According to r2SCAN+rVV10, the lithium chloride (100)/potassium auride oxide (110) interface, fit 2 has a work of separation of 0.398 J/m², a shortest distance across of 1.75 Å and an interface dipole of 1.27 eV.